DFT results

[GW (G0W0 from LDA)] hafnium germanate (space group No. 115): computed VBM–CBM gap = 2.09 eV
[SCAN] InGa3N4 (space group Pm): hole effective mass mh* harmonically averaged over directions = 0.388 m_e